First-principles data

Formula; Symmetry; System; Functional; Result
Nb2O3Ti; P4/mmm; -; r²SCAN; "spin polarisation of the current, negative for the minority spin 0.0 %; lowest plasma frequency of any direction 3.38 eV; highest plasma frequency of any direction 3.68 eV; resistivity times mean free path 22.6 10⁻¹⁶ Ω m²; resistivity times mean free path, along the best axis 19.8 10⁻¹⁶ Ω m²; resistivity times mean free path, along the worst axis 24.4 10⁻¹⁶ Ω m²"
Cd2Li9Nb3; P4/mmm; -; PBEsol; volume 18.0 Å³/atom
Sb4SeTe2; R-3m; temperature: 300, doping: 20; scattering in proportion to the density of states in LDA with spin-orbit coupling; "Seebeck coefficient with 10²⁰ electrons per cm³ at 300 K, with scattering in proportion to the density of states 13 μV/K; Seebeck coefficient with 10²⁰ holes per cm³ at 300 K, with scattering in proportion to the density of states -10 μV/K"
B4Ti3; Immm; -; PBEsol, fully quasi-harmonic; mean linear thermal expansion at 300 K in the full quasi-harmonic approximation by PBEsol 5.5 10⁻⁶/K
B3Cd5IO9; Cm; -; HSE06; calculated band gap 3.01 eV
AuCd2Pd; Fm-3m; wavelength: 633, thickness: 10; PBEsol; "least plasma energy over polarisations 8.35 eV; ratio of the second-greatest to the greatest of the three principal plasma energies 1; reflectance at 633 nm 84 %; plasmonic quality −ε1/ε2 at 633 nm 3.20; lightness L* 82; redness a* 10"
CoCu2O2Se2Sr2; I4/mmm; -; r²SCAN; "largest atomic moment 2.39 μB; magnetisation 0.00 T"
Ag2AlInTe4; I-4; -; r2SCAN+rVV10; "density-of-states mass of the electrons 0.12 mₑ; electron mass in the lightest direction 0.12 mₑ; electron mass in the heaviest direction 0.13 mₑ; electrons' distance to the next band at their edge 1.23 eV; density-of-states mass of the holes 0.83 mₑ; hole mass in the lightest direction 0.52 mₑ"
thorium diantimonide; P4/nmm; -; LDA; formation energy -0.81 eV/atom
InMo2O8Tl3; P1; -; r2SCAN+rVV10; volume 18.6 Å³/atom
NbO5V; Cc; -; r²SCAN; calculated least direct gap 2.79 eV
BaGePd; P213; -; r²SCAN; "phonon-limited resistivity at 300 K along the best direction in r2SCAN 47.89 μΩ cm; ratio of the highest to the lowest resistivity by direction in r2SCAN 1; phonon-limited resistivity at 77 K by Ziman's formula in r2SCAN 9.18 μΩ cm; rise of the phonon-limited resistivity with temperature at 300 K in r2SCAN 0.35 % per K; Drude lifetime of the electrons at 300 K 22.4 fs; plasma energy in r2SCAN 2.13 eV"